cobalt monosilicide, (110) surface slab, approx. thickness 10 Å, Pd instead of the outermost Co / DFT (LDA) / workfunction 5.28 eV
molybdenum, (110) surface slab, approx. thickness 9 Å, Ta instead of the outermost Mo / DFT (r2SCAN) / calculated band gap 0.00 eV
GaAlIn4Se6, freestanding sheet / PBE+D3 (remark: doubtful) / ionization potential 5.85 eV
SnHfZr2Pb4O12 in I4mm, tetragonal / DFT-PBE / mean atomic volume 14.7 Å³ per atom
Hf2SnSiO8 in Pm / SCAN (remark: doubtful: it includes the strain energy of another functional's geometry) / formation energy referenced to the Pmn21 phases of HfSnO4 and HfSiO4 21.55 meV/atom
ε-gallium(II) telluride, freestanding sheet, 3 layers thick / DFT (LDA) / ionization potential 4.83 eV [measured: GaTe (C2/m): ionisation energy 4.95 eV]
SnPb3F8 in Pm-3m / PET-MAD-S 1.6 (machine-learned potential) / Hill-averaged shear modulus GH 23.64 GPa / isotropic Young's modulus in the Voigt–Reuss–Hill (VRH) scheme 64.17 GPa / maximum zone-centre vibrational frequency of the computational cell 320.0 cm^-1 / νH 0.357 / aggregate compressional wave velocity VP 3.840 km/s / speed of sound (shear waves, polycrystal) 1.809 km/s
ZrHfGeSiO8 in I-4, tetragonal / SevenNet-l3i5 (machine-learned potential) / heat of formation -2.80 eV per atom
Sn2SiGeS8 in C2, monoclinic / r²SCAN+rVV10 (remark: doubtful: it includes the strain energy of another functional's geometry) / heat of formation -0.51 eV per atom
BiSbSe2Te, neutral Bi-on-Sb antisite in a sheet, 20-atom cell / DFT-PBE / ionization potential 5.39 eV
pyrite copper disulphide / AM05 / average DOS within approximately ±0.4 eV of the Fermi level 0.489 states/eV per atom
beta-trisilicon tetranitride (0001), t_film = 5.8 Å / DFT-PBEsol / average distance from each atom to its closest neighbor 1.665 Å / film thickness measured between the outermost atomic centers 4.838 Å / closest atom–atom distance 1.614 Å